First-principles data

We ran r²SCAN+rVV10 on monoclinic Li2AgReCl8 [P2/m, monoclinic] and found that its electron band mass is 0.59 m0. We ran r²SCAN+rVV10 on monoclinic FrFeS2 [C2/c, monoclinic] and found that its electron band mass is 4.70 m0. We ran DFT (r2SCAN) on triclinic AgPu(PO4)2 [P-1, triclinic] and found that its electron band mass is 17.00 m0. We ran r²SCAN+rVV10 on TlVCl6 [R-3] and found that its electron band mass is 1.90 m0. When trigonal RbLu(SeO4)2 [P-3, trigonal] is calculated with DFT (r2SCAN), the electron band mass is 0.61 m0. We ran r²SCAN+rVV10 on Sr2CaSbN [P4/mmm] and found that its electron band mass is 0.23 m0. We ran r²SCAN+rVV10 on K3Nb2S11 [C2/c] and found that its electron band mass is 6.30 m0. We ran r²SCAN+U on SrCr2F6 [C2/m] and found that its electron band mass is 19.00 m0. We ran r²SCAN+rVV10 on monoclinic KNa2Tl3Cl6 [C2/m, monoclinic] and found that its electron band mass is 0.94 m0. We ran r²SCAN+rVV10 on orthorhombic LiCeBiS4 [Imma, orthorhombic] and found that its electron band mass is 48.00 m0. When monoclinic LiV2O2F3 [Cc, monoclinic] is calculated with r²SCAN+U, the electron band mass is 5.10 m0. When triclinic AgPd2AuF8 [P-1, triclinic] is calculated with r²SCAN+rVV10, the electron band mass is 18.00 m0. When orthorhombic In2SnS4 [Pnma, orthorhombic] is calculated with DFT (r2SCAN), the electron band mass is 0.42 m0. We ran r²SCAN+rVV10 on C9H8N2S [P43] and found that its electron band mass is 7.20 m0. When monoclinic MgFeVMo3O14 [P21, monoclinic] is calculated with r²SCAN+U, the electron band mass is 16.00 m0. When tetragonal CaSnO2S [P4mm, tetragonal] is calculated with DFT (r2SCAN), the electron band mass is 0.21 m0. When monoclinic K2NpSbSe4 [P2/m, monoclinic] is calculated with r²SCAN+rVV10, the electron band mass is 0.34 m0. We ran r²SCAN+rVV10 on wurtzite CdSe and found that its electron band mass is 0.11 m0. Measurements on CdSe (P63mc) find an electron mass of 0.13 m_e (mean value). We ran DFT (r2SCAN) on hexagonal Rb2TcH9 [P-62m, hexagonal] and found that its electron band mass is 3.30 m0. When orthorhombic Na2LiAlAs2 [Cmce, orthorhombic] is calculated with DFT (r2SCAN), the electron band mass is 0.43 m0. We ran r²SCAN+rVV10 on triclinic Li2C6H4O8S2·2H2O [P-1, triclinic] and found that its electron band mass is 6.60 m0. When rhombohedral NaLi2AsF6 [R3, rhombohedral] is calculated with DFT (r2SCAN), the electron band mass is 1.60 m0. When monoclinic YSnF7 [P21/c, monoclinic] is calculated with DFT (r2SCAN), the electron band mass is 0.85 m0. When orthorhombic CuMnVO4 [Cmcm, orthorhombic] is calculated with r²SCAN+U, the electron band mass is 8.80 m0.